Calculated properties

According to r2SCAN on HSE06 geometries, Sn on Si's site next to interstitial Cr in diamond cubic Si in Fd-3m (charge +1, spin 5/2, about C2v symmetry, nucleus: Si with 4 Si at 2.33 to 2.35 Å, 4.8 Å from the atom with the most spin, mean of 2 alike) (remark: the isotropic part lacks core polarization) has an isotropic ²⁹Si hyperfine coupling a of -3.34 MHz and an axial ²⁹Si hyperfine coupling b (A∥ = a + 2b) of -0.20 MHz.